1. RhIn2 (space group P-62m), (10-10) surface, 6.4 Å film: HSE06 theoretical band-gap energy 0.00 eV